compound; symmetry; functional; net magnetic moment μ [μB/atom]
monoclinic Np₂AcO₈; C2/m; DFT-r2SCAN; 0.09
RbK2GdV2O8; P-3m1; DFT-r2SCAN; 0.50
rhombohedral Fe₂C₃O₉; R3; r2SCAN+U; 0.00
orthorhombic ZnCoY; Pnma; DFT-r2SCAN; 0.00
VSbO4; P21/c; DFT-r2SCAN; 0.00
CuNpO2(TeO3)2; P-1; r2SCAN+rVV10; 0.00
hexagonal Al₃Sc₅Sr; P6₃/mcm; DFT-r2SCAN; 0.16
rhombohedral FeCuLa₂O₆; R3̄; r2SCAN+U; 0.30